{"compound": "Ta10SiGe", "space_group": "C2/m", "method": "HSE12s", "remark": "doubtful", "E_mix (ref. Ta5Ge and Ta5Si, both Cmmm) [meV atom⁻¹]": 0.989}